{"formula": "N dangling bond (backed by two Si) with O in place of the N near the interface of SiO2 on Si3N4", "case": "0.4 Å from interface 1 on the amorphous Si3N4 side", "xc": "r²SCAN", "remark": "one site in one model; not checked against measurements", "passivation reaction energy (exothermic negative), chemical potentials from O2 and N2 molecules, Fermi level at midgap of amorphous Si3N4 [eV]": -3.61}